DFT results

At the r2SCAN+SOC level, TaNbB4 (space group Pmmm, orthorhombic) shows an energy relative to the P6/mmm order of 0.514 meV/atom.
At the MS-PBEl level, YSiGe (space group P-6m2, hexagonal) (P-6m2-ordered, unlike-pair fraction 100%) (remark: doubtful: it includes the strain energy of another functional's geometry) shows an energy relative to the P6/mmm order of 15.49 meV/atom.
According to RPA@r2SCAN, MgSiB4 (space group Pmmm, orthorhombic) has an energy relative to the P6/mmm order of -9.208 meV/atom.